First-principles data

Q: What does DFT-PBEsol give for a tetragonal SrScSb(100) slab (No. 129) (6.8 Å thin film)?
A: The electron work function is 3.25 eV.

Task: estimate the HISS result for a trigonal Ti3TaNb2Ru6(10-10) slab (No. 164) (11.4 Å thin film).
Answer: electron work function 3.71 eV

Q: What does DFT-r2SCAN give for the (110) surface of SrMgGe3 (Cmcm) (8.5 Å film)?
A: The electron work function is 2.92 eV.

Task: estimate the DFT-r2SCAN result for the (0001) surface of Ni2ZnAl2 (P-3m1) (4.9 Å film) (remark: doubtful).
Answer: electron work function 4.54 eV

Task: estimate the DFT-r2SCAN result for a cubic Mn2IrAl(110) slab (No. 216) (6.2 Å thin film).
Answer: electron work function 4.56 eV

Task: estimate the AM05 result for a (100)-cut slab of FePt2Ni8 (around 12 Å in thickness, indices relative to the ordered structure's axes, outermost Pt exchanged for Co).
Answer: electron work function 3.92 eV

Q: What does DFT-r2SCAN give for a neutral tantalum-on-zirconium antisite in a sheet of Zr2TaSe6 (cell size N_atoms = 36)?
A: The electron work function is 5.11 eV.

Task: estimate the DFT (LDA) result for a tetragonal Cu7GaSi2(100) slab (No. 139) (7.9 Å thin film).
Answer: electron work function 4.93 eV

Task: estimate the DFT-PBEsol result for the (110) surface of Cr4N (Fdd2) (9.4 Å film).
Answer: electron work function 3.97 eV

Task: estimate the DFT-r2SCAN result for a trigonal CaYCu2Ge2(11-20) slab (No. 164) (8.4 Å thin film).
Answer: electron work function 3.93 eV

Task: estimate the WC result for a monoclinic Pt5Cu(110) slab (No. 12) (5.3 Å thin film).
Answer: electron work function 5.59 eV

Task: estimate the DFT-HSE06 result for a tetragonal Sc2ZrPd(110) slab (No. 123) (11.6 Å thin film).
Answer: electron work function 3.39 eV

Task: estimate the r2SCAN+SOC result for a tetragonal LaRhGe(110) slab (No. 109) (7.6 Å thin film).
Answer: electron work function 3.47 eV

Task: estimate the DFT-HSE06 result for an orthorhombic HfZr2N(010) slab (No. 71) (10.9 Å thin film).
Answer: electron work function 3.38 eV

Q: What does DFT-r2SCAN give for the (101) surface of ScV4Ru5 (P4/mmm) (11.8 Å film)?
A: The electron work function is 3.98 eV.

Task: estimate the DFT-HSE06 result for a trigonal Fe3Co5(11-20) slab (No. 156) (6.1 Å thin film).
Answer: electron work function 4.05 eV